DFT results

Within PBEsol on HSE06 geometries, a Sc–vacancy defect pair (Sc_Ga–V_Ga) in wurtzite GaN (charge -1, spin 1, about Cs symmetry, nucleus: Ga with 4 N at 1.88 to 1.97 Å, 3.85 Å from the atom with the most spin) (remark: the isotropic part lacks core polarization) is found to have a ⁶⁹Ga isotropic hyperfine coupling of -11.9 MHz and a dipolar hyperfine coupling T(⁶⁹Ga) (A∥ = A_iso + 2T) of 0.18 MHz. Within PBEsol on HSE06 geometries, a Be–vacancy defect pair (Be_Ga–V_O) in β-Ga2O3 (charge 0, spin 1/2, on the Ga site with 4 O at a mean 1.84 Å and the O site with 3 Ga at a mean 1.91 Å, about Cs symmetry, nucleus: Ga with 4 O at 1.83 to 1.88 Å, 3.42 Å from the atom with the most spin) (remark: this charge is never the stable one; the isotropic part lacks core polarization) is found to have a ⁶⁹Ga isotropic hyperfine coupling of 173 MHz and a dipolar hyperfine coupling T(⁶⁹Ga) (A∥ = A_iso + 2T) of 3.73 MHz.